At the vdW-DF3-opt2 level, Pt2In (space group P63/mmc) (at 10 GPa) shows a density of states within about 0.2 eV of the Fermi level of 0.281 states/eV per atom.
According to OFR2, NbPt (space group Pmma) (+2.4% shear, axes [010] and [001]) has a density of states within about 0.2 eV of the Fermi level of 0.854 states/eV per atom, a mean Fermi velocity of 4.066 10⁵ m/s, an energy relative to the unstrained cell of 2.125 meV/atom and a shear stress of 1.776 GPa.
At the PBEsol level, MoNiRu2 (space group P4/mmm) shows a density of states within about 0.2 eV of the Fermi level of 0.690 states/eV per atom, a mean Fermi velocity of 4.486 10⁵ m/s, a shear modulus (Hill average) of 157.5 GPa, a Young's modulus (Hill average) of 403.1 GPa, an elastic constant C11 of 469.4 GPa and an elastic constant C12 of 194.8 GPa.
At the SCAN level, Ag6Si2Sr (space group P4/mmm) shows a density of states within about 0.2 eV of the Fermi level of 0.279 states/eV per atom.
At the OFR2 level, GaLaRh (space group P-62m) shows a density of states within about 0.2 eV of the Fermi level of 0.834 states/eV per atom.
According to PBEsol, Ta2N (space group P-31m) (-2.4% uniaxial strain along [1-100]) has a density of states within about 0.2 eV of the Fermi level of 0.353 states/eV per atom and a uniaxial stress, positive in tension of -8.630 GPa.
At the r²SCAN+SOC level, Mo2NbSi2V3 (space group Pmm2) (uniaxially strained by +1.5% along [010], zero transverse strain) shows a density of states within about 0.2 eV of the Fermi level of 0.611 states/eV per atom.
According to LAK, Co2Sb2Zr (space group P-3m1) (under 1.5 GPa) has a density of states within about 0.2 eV of the Fermi level of 0.653 states/eV per atom.
At the AM05 level, Mo3V4 (space group R-3m) shows a density of states within about 0.2 eV of the Fermi level of 0.911 states/eV per atom.
According to r²SCAN-L, Zn3Sb2 (space group C2/m) (+2.4% biaxial strain in the (010) plane) (remark: doubtful: the average over energy may be far from the value at the Fermi level itself, and can even change the other way) has a density of states within about 0.2 eV of the Fermi level of 0.028 states/eV per atom.
According to LDA, MnNbS4 (space group P2/m) (using the NbWS4 cell parameters) has a density of states within about 0.2 eV of the Fermi level of 0.469 states/eV per atom, a spin polarisation near the Fermi level of -41.40 % and a largest spin moment on one atom of 1.866 μB.
At the PBEsol level, C2GaMn4Zn (space group P-6m2) shows a density of states within about 0.2 eV of the Fermi level of 0.571 states/eV per atom, a spin polarisation near the Fermi level of -23.76 % and a largest spin moment on one atom of 2.017 μB.
At the LAK level, PdGe (space group F-43m) shows a density of states within about 0.2 eV of the Fermi level of 0.449 states/eV per atom and a mean Fermi velocity of 9.518 10⁵ m/s.
At the SOGGA11 level, IrCu4Ag4 (space group I4/mmm) shows a density of states within about 0.2 eV of the Fermi level of 0.396 states/eV per atom.
According to LDA (VWN), La3RuSn (space group Pm-3m) (under 2 GPa) has a density of states within about 0.2 eV of the Fermi level of 0.588 states/eV per atom.
At the r2SCAN level, Hf2CrMn3 (space group R-3m) (-1.2% biaxial strain in the (10-10) plane) (remark: doubtful) shows a density of states within about 0.2 eV of the Fermi level of 0.529 states/eV per atom, a spin polarisation near the Fermi level of 23.96 % and a largest spin moment on one atom of 2.145 μB.
According to r²SCAN+rVV10, MnMo2S2Se4 (space group P3m1) (remark: not the ground state) has a density of states within about 0.2 eV of the Fermi level of 0.193 states/eV per atom, a spin polarisation near the Fermi level of 87.27 % and a largest spin moment on one atom of 3.331 μB.
At the LDA+SOC level, Al5NiTiW (space group P2) shows a density of states within about 0.2 eV of the Fermi level of 0.614 states/eV per atom.
According to r2SCAN, Ni7V (space group P-6m2) has a density of states within about 0.2 eV of the Fermi level of 1.500 states/eV per atom, a shear modulus (Hill average) of 86.87 GPa, a Young's modulus (Hill average) of 232.0 GPa, an elastic constant C11 of 368.4 GPa, an elastic constant C12 of 185.3 GPa and an elastic constant C13 of 147.1 GPa.
According to r²SCAN+D4, BaCu2P2 (space group P4/nmm) (+3% biaxial strain in the (001) plane) has a density of states within about 0.2 eV of the Fermi level of 0.417 states/eV per atom.
At the LDA level, MnNi4Pd2Pt (space group P4/mmm) shows a density of states within about 0.2 eV of the Fermi level of 1.656 states/eV per atom, a spin polarisation near the Fermi level of -12.11 %, a largest spin moment on one atom of 3.126 μB, a magnetocrystalline anisotropy (positive for an easy axis) of 0.006 meV/atom, a magnetocrystalline anisotropy per volume (positive for an easy axis) of 0.075 MJ/m³ and an orbital moment of the most magnetic element of 0.016 μB.
At the MS-PBEl level, Mn5Ta4Y (space group P4/mmm) shows a density of states within about 0.2 eV of the Fermi level of 0.754 states/eV per atom and a largest spin moment on one atom of 0.001 μB.
At the PBEsol+SOC level, Fe2P2U (space group P4/nmm) ((001) in-plane biaxial strain of +1%) shows a density of states within about 0.2 eV of the Fermi level of 1.259 states/eV per atom, a largest spin moment on one atom of 0.099 μB and a largest orbital moment on one atom, in size of 0.128 μB.
According to BEEF-vdW, NiSb2U (space group P4/nmm) (remark: not the ground state) has a density of states within about 0.2 eV of the Fermi level of 1.300 states/eV per atom, a spin polarisation near the Fermi level of 58.28 % and a largest spin moment on one atom of 2.193 μB.